First-principles data

Compound & Symmetry & Theory & States at Fermi level with spin-orbit coupling [per eV per atom] \\
\hline
Pa2CrCo3P4 & P-4m2, No. 115 & r2SCAN & 0.38 \\